DFT results

We ran MS1 on Al8Sb5As3 (R3) and found that its mean atomic volume is 24.8 Å^3/atom.

We ran r2SCAN+SOC on Sc2PBi (P6_3/mmc, #194) (+1.5% biaxial strain in the (11-20) plane, other dimensions held) and found that its calculated band-gap energy is 0.00 eV.

When In10PN (P2/m) is calculated with HSE06, the formation enthalpy is 0.12 eV per atom.

When YInSc2Al2N6 (Cm, #8) is calculated with r2SCAN (remark: without LO-TO splitting), the highest-frequency Γ mode without LO–TO splitting is 689 cm⁻¹.

When Mg5Ni (P4/mmm, #123) is calculated with optB88-vdW, the mean atomic volume is 19.6 Å^3/atom.

We ran AM05 on BaAgSn3 (I4mm, #107) and found that its N(E) within ~0.2 eV of E_F is 0.266 states/eV per atom.

When V4Ni (C2/m) is calculated with r2SCAN, the lowest zone-centre optic mode frequency (negative when imaginary) is 132.6 cm⁻¹.

We ran PBEsol on Sr2Zn2GeSn (P-6m2, #187) (on the lattice of Ba2Zn2GeSn) (remark: doubtful) and found that its N(E) within ~0.2 eV of E_F is 0.301 states/eV per atom, its Drude ħω_p (rms average over x, y and z) is 2.199 eV, its intraband plasma frequency ω_p (E ∥ ab) is 2.582 eV and its unscreened plasma frequency along c is 1.080 eV.

We ran PET-OMat-S (machine-learned potential) on TaMoSi3C5 (R3m, #160) (remark: without LO-TO splitting) and found that its highest-frequency Γ mode without LO–TO splitting is 775 cm⁻¹.

We ran r2SCAN+rVV10 on Mg2HgI4 (R-3m, #166) and found that its formation enthalpy is -1.23 eV per atom.

When ZrS2 (R-3m, #166) (-0.5% biaxial strain in the (0001) plane) is calculated with r2SCAN+D3(BJ), the lowest zone-centre optic mode frequency (negative when imaginary) is 20.72 cm⁻¹.

When La3AuGa2 (P4/mmm, #123) (-0.75% biaxial strain in the (001) plane) is calculated with PBEsol, the N(E) within ~0.2 eV of E_F is 0.869 states/eV per atom, the strain-induced change in total energy is 0.654 meV atom⁻¹ and the average in-plane stress (tensile positive) is -0.398 GPa.

We ran LDA on Rb2H2S (C2/c, #15) and found that its lowest zone-centre optic mode frequency (negative when imaginary) is -89.17 cm⁻¹.

We ran HSE06 on Pb3Hg2SSe4 (R3m) and found that its mean atomic volume is 34.4 Å^3/atom.

When BaSe3 (Cmcm, #63) is calculated with rev-vdW-DF2, the Debye temperature Θ_D from the average sound velocity is 137.4 K.

When Li5Se (P-62m, #189) is calculated with WC, the N(E) within ~0.2 eV of E_F is 0.396 states/eV per atom.